Calculated properties

When Rb₂Nb₂P₂S₁₁ (P2₁/m, #11) is calculated with r2SCAN+rVV10, the elastic constant (C11) is 23.5 GPa, the elastic constant (C12) is 8.1 GPa, the elastic constant (C13) is 10.2 GPa, the elastic constant (C22) is 69.5 GPa, the elastic constant (C23) is 10.4 GPa and the elastic constant (C33) is 37.4 GPa.

When HfTi₃Mn₈ (P3m1, #156) is calculated with r2SCAN, the elastic constant (C11) is 214 GPa, the elastic constant (C12) is 21.6 GPa, the elastic constant (C13) is 24.6 GPa, the elastic constant (C33) is 221 GPa, the elastic constant (C44) is 86.1 GPa and the elastic constant (C14) is 0.6 GPa.

We ran r2SCAN on Ag₃IrF₇ (Cm, #8) and found that its elastic constant (C44) is 15.5 GPa, its elastic constant (C55) is 16.1 GPa, its elastic constant (C66) is 13.4 GPa, its elastic constant (C15) is 3.5 GPa, its elastic constant (C25) is -4.1 GPa and its elastic constant (C35) is -2.6 GPa.

When CoSiO₃ orthopyroxene is calculated with r2SCAN+U, the elastic constant (C11) is 183 GPa, the elastic constant (C12) is 61.0 GPa, the elastic constant (C13) is 52.5 GPa, the elastic constant (C22) is 215 GPa, the elastic constant (C23) is 82.5 GPa and the elastic constant (C33) is 162 GPa.